the reaction Ru(CH2CHCHCH2)(PhEt)* → Ru(CH2CHCHCH2)* + PhEt* on Ru(10-15) precovered with 11.8 H per nm² (1.69 nm² cell, PhEt: ethylbenzene) was studied in harmonic transition-state theory on RPBE//rev-vdW-DF2 (remark: may be too fast, as any rise to the separated fragments isn't counted), where its log10 of the unblocked reaction probability per gas-surface encounter at 300 °C (no blocking by the layer) equals -7.0.